Calculated properties

## Hf2MgRh4Sn (R-3m, #166)
r²SCAN results
nearest neighbours (Hf–Rh): 2.72 Å
nearest neighbours (Mg–Rh): 2.75 Å
nearest neighbours (Rh–Sn): 2.78 Å

## BaNiSn3 (Pmn2_1, #31)
r²SCAN results
nearest neighbours (Ni–Sn): 2.45 Å
nearest neighbours (Ba–Sn): 3.35 Å